Crystal  Space group  System  Functional  Binding energy of one added N atom [eV]  Volume that one added N atom takes up [Å³]  Change of the cell's net moment with one N atom added [μB]
Mn5Si3-type Zr5Si3  P63/mcm  interstitial N  r2SCAN  3.84  -3.8  0.00